First-principles data

Q: What does Boltzmann equation in r2SCAN give for MgCd3Te4 [I-42m] (temperature: 300, grain: 20)?
A: The orientation-averaged phonon thermal conductivity at 300 K from r²SCAN Boltzmann transport calculations is 4.51 W m-1 K-1, the lattice contribution to the thermal conductivity along the least conducting axis at 300 K, calculated by solving the BTE with the r²SCAN functional is 4.41 W m-1 K-1, the highest-to-lowest directional ratio of lattice thermal conductivity κl at 300 K obtained by solving the BTE with r2SCAN force constants is 1.04, the average frequency-normalised phonon linewidth at 300 K (Boltzmann transport, r2SCAN) is 1.70 %, the fractional contribution of intermode tunnelling to κph at T = 300 K from the phonon Boltzmann equation in r2SCAN is 1.78 % and the r²SCAN κl,avg at T = 300 K and grain size d = 20 nm is 1.02 W m-1 K-1.

Task: estimate the Boltzmann equation in r2SCAN result for MgZn3O4 [Pmn21] (temperature: 300, grain: 20).
Answer: orientation-averaged phonon thermal conductivity at 300 K from r²SCAN Boltzmann transport calculations 27.21 W m-1 K-1, lattice contribution to the thermal conductivity along the least conducting axis at 300 K, calculated by solving the BTE with the r²SCAN functional 25.33 W m-1 K-1, highest-to-lowest directional ratio of lattice thermal conductivity κl at 300 K obtained by solving the BTE with r2SCAN force constants 1.20, average frequency-normalised phonon linewidth at 300 K (Boltzmann transport, r2SCAN) 1.02 %, fractional contribution of intermode tunnelling to κph at T = 300 K from the phonon Boltzmann equation in r2SCAN 1.01 % and r²SCAN κl,avg at T = 300 K and grain size d = 20 nm 5.88 W m-1 K-1

Task: estimate the Boltzmann equation in r2SCAN result for Al5P3Se3 [Cm] (temperature: 300, grain: 20).
Answer: orientation-averaged phonon thermal conductivity at 300 K from r²SCAN Boltzmann transport calculations 17.36 W m-1 K-1, lattice contribution to the thermal conductivity along the least conducting axis at 300 K, calculated by solving the BTE with the r²SCAN functional 15.73 W m-1 K-1, highest-to-lowest directional ratio of lattice thermal conductivity κl at 300 K obtained by solving the BTE with r2SCAN force constants 1.20, average frequency-normalised phonon linewidth at 300 K (Boltzmann transport, r2SCAN) 0.47 %, fractional contribution of intermode tunnelling to κph at T = 300 K from the phonon Boltzmann equation in r2SCAN 0.53 % and r²SCAN κl,avg at T = 300 K and grain size d = 20 nm 3.12 W m-1 K-1

Task: estimate the Boltzmann equation in r2SCAN result for monoclinic BeGePSb [Cc] (temperature: 300, grain: 2).
Answer: orientation-averaged phonon thermal conductivity at 300 K from r²SCAN Boltzmann transport calculations 31.75 W m-1 K-1, lattice contribution to the thermal conductivity along the least conducting axis at 300 K, calculated by solving the BTE with the r²SCAN functional 30.54 W m-1 K-1, highest-to-lowest directional ratio of lattice thermal conductivity κl at 300 K obtained by solving the BTE with r2SCAN force constants 1.11, average frequency-normalised phonon linewidth at 300 K (Boltzmann transport, r2SCAN) 0.37 %, fractional contribution of intermode tunnelling to κph at T = 300 K from the phonon Boltzmann equation in r2SCAN 0.08 % and direction-averaged κL (r2SCAN, phonon BTE, 300 K, grain size 2 nm) 0.720 W m-1 K-1

Q: What does Boltzmann equation in r2SCAN give for tetragonal AgAlCdTe₃ [I-42d] (temperature: 300)?
A: The orientation-averaged phonon thermal conductivity at 300 K from r²SCAN Boltzmann transport calculations is 1.78 W m-1 K-1, the lattice contribution to the thermal conductivity along the least conducting axis at 300 K, calculated by solving the BTE with the r²SCAN functional is 1.63 W m-1 K-1, the highest-to-lowest directional ratio of lattice thermal conductivity κl at 300 K obtained by solving the BTE with r2SCAN force constants is 1.14, the average frequency-normalised phonon broadening at 300 K at the r2SCAN level is 2.7 % and the proportion of the phonon thermal conductivity due to interband tunnelling at 300 K in r2SCAN is 7.10 %.

Q: What does Boltzmann equation in r2SCAN+rVV10 give for orthorhombic AsInSeZn [Pmn2₁] (temperature: 300)?
A: The orientation-averaged phonon thermal conductivity at 300 K from r²SCAN Boltzmann transport calculations is 10.13 W m-1 K-1, the lattice contribution to the thermal conductivity along the least conducting axis at 300 K, calculated by solving the BTE with the r²SCAN functional is 9.57 W m-1 K-1, the highest-to-lowest directional ratio of lattice thermal conductivity κl at 300 K obtained by solving the BTE with r2SCAN force constants is 1.09, the average frequency-normalised phonon linewidth at 300 K (Boltzmann transport, r2SCAN) is 1.24 % and the fractional contribution of intermode tunnelling to κph at T = 300 K from the phonon Boltzmann equation in r2SCAN is 1.32 %.

Q: What does Boltzmann equation in r2SCAN+rVV10 give for InGeS3 [R-3] (temperature: 300) (remark: relaxed again to a c axis 10% shorter than its try's)?
A: The orientation-averaged phonon thermal conductivity at 300 K from r²SCAN Boltzmann transport calculations is 5.54 W m-1 K-1, the minimum over directions of the r2SCAN lattice thermal conductivity (LTC) at 300 K is 1.81 W m-1 K-1, the highest-to-lowest directional ratio of lattice thermal conductivity κl at 300 K obtained by solving the BTE with r2SCAN force constants is 4.09, the average frequency-normalised phonon linewidth at 300 K (Boltzmann transport, r2SCAN) is 1.91 % and the fractional contribution of intermode tunnelling to κph at T = 300 K from the phonon Boltzmann equation in r2SCAN is 2.94 %.

Q: What does Boltzmann equation in r2SCAN+rVV10 give for monoclinic Bi₄S₃Te₃ [Cm] (temperature: 300)?
A: The orientation-averaged phonon thermal conductivity at 300 K from r²SCAN Boltzmann transport calculations is 1.45 W m-1 K-1, the minimum over directions of the lattice thermal conductivity (LTC) at 300 K using r²SCAN with a dispersion correction is 0.409 W m-1 K-1, the highest-to-lowest directional ratio of lattice thermal conductivity κl at 300 K obtained by solving the BTE with r2SCAN force constants is 5.17, the mean phonon Γ/ω (r2SCAN+vdW, 300 K) is 4.1 % and the fractional contribution of intermode tunnelling to κph at T = 300 K from the phonon Boltzmann equation in r2SCAN is 11.62 %.